Calculated properties

AuIn2 (space group #225), +0.8% [111] uniaxial strain | PBEsol+SOC (remark: without LO-TO splitting) | highest zone-center phonon frequency 123 cm⁻¹
AuSCl (space group #2) | PET-OMat-S+D3(BJ) (machine-learned potential) (remark: without LO-TO splitting) | highest zone-center phonon frequency 413 cm⁻¹
InNbF6 (space group Fm-3m) | AM05 (remark: without LO-TO splitting) | highest zone-center phonon frequency 667 cm⁻¹
MgSc3Ag2 (space group #123) | r2SCAN (remark: without LO-TO splitting) | highest zone-center phonon frequency 264 cm⁻¹